BaMo3Te3 (P63/m): theory against experiment

Lattice constant a: calculated: r2SCAN 9.658 Å | expt.: 9.41 Å
Lattice constant c: calculated: r2SCAN 4.599 Å | expt.: 4.57 Å